Computed values

am-InGaZnO4, Zn atom (bonded to 4 O; to 5 O without the defect; 2.42 Å from the defect) at an O vacancy (charge 0; the missing O was bonded to 2 In, 1 Ga and 1 Zn; nearest metals In at 2.0 Å, In at 2.1 Å, Ga at 2.4 Å, Zn at 2.4 Å and In at 3.2 Å) / HSE06 on r²SCAN geometries (remark: such values missed their lab check; a learned potential made the glass) / electric quadrupole interaction constant C_Q(⁶⁷Zn) -21.2 MHz